Formula  System  Theory  Remark  Nuclear quadrupole coupling constant C_Q of ¹⁷O [MHz]
low-density amorphous InGaZnO<sub>4</sub> (5.24 g/cm³)  O atom (bonded to 1 Ga and 2 Zn; 2.85 Å from the defect) at interstitial H (charge -1; as a hydroxyl; nearest metals Zn at 2.4 Å, Zn at 2.4 Å, Ga at 2.7 Å, In at 3.0 Å and Zn at 3.4 Å)  HSE06 on r2SCAN geometries  such values missed their lab check; a learned potential made the glass; metals trap two of the electrons, and in HSE06 such forms are almost never as stable as charge +1; includes a lasting rearrangement of the glass  5.52